* Sn2FeO2Cl2 (space group C2/m): r2SCAN+U+rVV10 hole DOS effective mass 2.7 m_e, valence band effective density of states Nv at 300 K 1.1e+20 cm⁻³, E(VB) − E(VB−1) in the spin channel of the valence-band maximum 0.09 eV
* ZrSrSb2 (space group R-3m): r2SCAN+rVV10 L* (CIELAB colour) 62, a* 7, b* -8, colour coordinate C* (CIELAB) 10